CuGa2Te4(101) (I-42m, No. 121), 10.3 Å thin film
functional: hybrid DFT (HSE06)
remark: doubtful: it includes the strain energy of another functional's geometry
surface energy: 0.4 J/m²

ordered Si0.5Ge0.25Sn0.25 (P3m1, No. 156), Mg-for-Sn substitution (next to 3 Ge and 1 Si), substitution level 1/12
functional: DFT (PBEsol)
remark: doubtful
ΔE_sub: 0.5 eV

TiSn2S6 (P-31m, No. 162), freestanding sheet, 2 ML
functional: v2-sregTM
IP: 6.9 eV

In4Ga3N7 (Cm, No. 8), C-for-N substitution (site 6 of 7), substitution level 1/21
functional: DFT (LDA)
remark: doubtful: it includes the strain energy of another functional's geometry
ΔE_sub: 3.7 eV

Ba4In2O (P21/m), N substituting for O, 1 in 4
functional: DFT (PBEsol)
D(E) averaged from about 0.4 eV below to about 0.4 eV above EF: 0.801 states/eV per atom

Pt2S3 (R-3m)
functional: hybrid DFT (HSE06)
D(E) averaged from about 0.4 eV below to about 0.4 eV above EF: 0.175 states/eV per atom

Pd8PtTe6 (Cm), close pair
functional: optB86b-vdW
D(E) averaged from about 0.4 eV below to about 0.4 eV above EF: 0.558 states/eV per atom

Ba2RuRhGe2 (P-4m2), Ni substituting for Rh, 1 in 4
functional: HSEsol
D(E) averaged from about 0.4 eV below to about 0.4 eV above EF: 0.506 states/eV per atom

MnAlSi (I4mm, No. 107)
functional: hybrid DFT (HSE06)
calculated widest DOS gap near the Fermi level EF: 2.041 eV
calculated energy of the lowest unoccupied state relative to the highest occupied state: 2.041 eV

TiSiO4(010) (P21/c, No. 14), 8.8 Å thin film
functional: DFT (r2SCAN)
IP: 8.1 eV

SrMg2P2O8(10-11) (P-3, No. 147), 11.8 Å thin film
functional: hybrid DFT (HSE06)
calculated Eg^dir: 6.018 eV

Zn3Ga2Si3N8 (Cmm2, No. 35), neutral N monovacancy (next to 1 Ga and 3 Si), 32 atoms per supercell
functional: DFT (PBEsol)
remark: doubtful
net spin magnetic moment per cell: 0.333 Bohr magnetons
highest spin moment of any atom: 0.027 Bohr magnetons

ordered AlAs0.375Sb0.625 (Pm, No. 6), neutral As on the Sb site (site 1 of 4), 64 atoms per supercell
functional: hybrid DFT (HSE06)
calculated widest DOS gap near the Fermi level EF: 1.510 eV
calculated energy of the lowest unoccupied state relative to the highest occupied state: 1.510 eV

CaNiGa2(001) (Cmcm, No. 63), 13.8 Å thin film
functional: DFT (PBEsol)
D(E) averaged from about 0.2 eV below to about 0.2 eV above EF: 0.541 states/eV per atom

W2Pd3Pt3 (C222, No. 21)
functional: DFT (r2SCAN)
mean bond length at the Pt site for 12-fold coordination: 2.773 angstrom

PdNb2S6 (C2/m), Cl substituting for S (site 1 of 3), 16.7% Cl
functional: PBEsol+DMFT
maximum dynamically screened moment of a d shell in the paramagnetic state: 0.185 Bohr magnetons
largest instantaneous d-shell magnetic moment: 1.659 Bohr magnetons